Computed values

Within r²SCAN with a full core hole, an O atom (neighbours Ga at 1.85 Å (which has 5 O), Zn at 2.15 Å (4 O), In at 2.23 Å (6 O), In at 2.25 Å (5 O); 2.44 Å from the defect) at an O vacancy (charge +2; the missing O was bonded to 2 In and 1 Ga; nearest metals Ga at 2.3 Å, In at 2.5 Å, Zn at 2.6 Å, In at 2.9 Å and Zn at 3.2 Å) in amorphous InGaZnO4 cooled from the melt at 3 K/ps (broadening width 1 eV, energies corrected to reproduce the experimental peak in ZnO) (remark: such values missed their lab check; a learned potential made the glass; includes a lasting rearrangement of the glass) is found to have an E_onset (O K-edge, σ = 0.25 Mb) of 531.93 eV, an O K-edge XAS centroid (528–548 eV) of 538.53 eV, an energy position of peak 1 of 3 in the O K-edge X-ray absorption near-edge structure of 533.7 eV, an E_peak (O K-edge XAS, 2nd of 3 peaks) of 538.2 eV and an energy position of peak 3 of 3 in the O K-edge absorption spectrum of 543.6 eV.